According to GGA-PBEsol, ordered Sc<sub>3</sub>Te<sub>0.5</sub>Se<sub>0.5</sub> (space group Amm2, no. 38) has a volume of 21.6 Å³ per atom.

According to r2SCAN+D3(BJ), monoclinic benzene (C6H6) (space group P21/c) has a theoretical smallest direct gap of 4.618 eV.

According to rev-vdW-DF2, Mo2STe3 (space group P-6m2) (P3m1 order with 12% unlike pairs) (remark: doubtful: a label or description may not fit the structure that was computed) has an energy relative to the P3m1 order with 22% unlike pairs of 10.48 meV/atom.

According to HSE, intermetallic Au<sub>3</sub>Li<sub>7</sub> (space group C2/m, no. 12) (lattice parameters set to Au<sub>3</sub>Ag<sub>7</sub> values) has a density of states within about 0.2 eV of the Fermi level of 0.328 states/eV per atom.

According to MEAM (force field), D03 Fe<sub>3</sub>Al (-3.6% axial strain in the [111] direction) has an energy relative to the unstrained cell of 13.90 meV/atom and a uniaxial stress, positive in tension of -10.70 GPa.

According to r²SCAN, intermetallic Pt<sub>4</sub>AuNi<sub>5</sub> (space group P4/mmm, no. 123) (treated as non-magnetic) has a density of states within about 0.4 eV of the Fermi level of 1.596 states/eV per atom and an energy relative to the ferromagnetic start of 121.3 meV per Ni atom.

At the r²SCAN level, Hf<sub>3</sub>GeO<sub>8</sub> (space group Cmmm, no. 65) (remark: doubtful) shows a mean electron effective mass of 0.52 electron masses.

According to GGA-PBEsol, the zirconium niobium chromium nitride Zr<sub>2</sub>Nb<sub>3</sub>CrN<sub>6</sub> (space group P3m1, no. 156) (spin-polarized, FM) has a volume of 10.5 Å³ per atom.

According to MACE-MPA-0 (machine-learned potential), the cobalt boride Co<sub>2</sub>B (space group P6<sub>3</sub>/mmc, no. 194) has a bulk modulus of 215 GPa.

According to MS1, the barium iron tin oxide Ba<sub>3</sub>FeSn<sub>2</sub>O<sub>9</sub> (space group P-3m1, no. 164) (P = 2.5 GPa) has a density of states within about 0.4 eV of the Fermi level of 0.091 states/eV per atom, a spin polarisation near the Fermi level of 98.39 % and a largest spin moment on one atom of 3.466 μB.

According to MS-PBEl, the zirconium vanadium manganese germanide Zr<sub>2</sub>VMnGe<sub>2</sub> (space group P-4m2, no. 115) (remark: doubtful) has a net magnetic moment of 0.19 μB per atom.

At the LDA level, intermetallic Fe<sub>2</sub>Ir<sub>4</sub>GaAl (space group P4/mmm, no. 123) shows a density of states within about 0.2 eV of the Fermi level of 0.732 states/eV per atom, a spin polarisation near the Fermi level of -60.93 %, a shear modulus (Hill average) of 98.74 GPa, a Young's modulus (Hill average) of 264.2 GPa, an elastic constant C11 of 433.9 GPa and an elastic constant C12 of 145.9 GPa.

At the r²SCAN level, the calcium iron nitride CaFeN<sub>3</sub> (space group Cmcm, no. 63) shows a density of states within about 0.2 eV of the Fermi level of 0.599 states/eV per atom.

At the rSCAN level, SrCuTeO6 (space group P-31m) shows a density of states within about 0.4 eV of the Fermi level of 0.290 states/eV per atom, a spin polarisation near the Fermi level of 49.79 % and a largest spin moment on one atom of 0.206 μB.

At the vdW-DF3-opt2 level, Sn<sub>2</sub>BO<sub>3</sub>Br (space group P321, no. 150) (lattice parameters set to Pb<sub>2</sub>BO<sub>3</sub>Br values) shows a theoretical smallest direct gap of 2.804 eV.

Experimentally, WO3 (hexagonal, P6/mmm) has an optical gap of 3.17 eV (nanostructure, hydrothermal nanosheet film grown with 20% ethanol, UV-Vis Tauc plot). At the DD-PBE0 level, hexagonal WO3 (space group P6/mmm) (+2.25% shear strain between [1-100] and [0001]) shows a theoretical band gap of 1.49 eV.